Crystal  Symmetry  System  Functional  Computed band gap [eV]  lab value
Sc4SiSe2S  Cmmm  -  r2SCAN  0.00  -
CsCl-type cobalt monosilicide  Pm3̄m  under uniaxial strain of -0.5% in the [111] direction  r2SCAN  0.00  -
Ta2WS4Se2  P3m1  -  LDA  0.00  -
rhombohedral Sc₃C₂  R3̄m  -  r2SCAN  0.00  -
Ni3Te4  R-3m  at 10 GPa  HSE06  0.00  -
monoclinic Ti₆NbAl₅  P2/m  +4.5% shear deformation between [100] and [010]  LAK  0.00  -
orthorhombic copper germanium selenide  Cmc2₁  -1.5% (010) biaxial strain  HSE06  1.00  unstrained Cu2GeSe3 (monoclinic): band gap = 0.78 eV
orthorhombic PdAgCuS₄  Imma  P = 3 GPa  PBEsol+DMFT  0.00  -